## RuCo in Pm-3m
DFT (PBE) results
remark: doubtful: it includes the strain energy of another functional's geometry
formation energy from the elements: 0.35 eV/atom

## ordered In₀.₂Ga₀.₈P in No. 160
DFT (PBE) results
formation energy from the elements: -0.37 eV/atom